Computed values

Mg₂AuGa₂ in C2/m, substitutional silver on the magnesium site (AgMg) (9-fold site), 1 out of 12 by rev-vdW-DF2 (remark: doubtful: it includes the strain energy of another functional's geometry) -> substitution energy 0.8 eV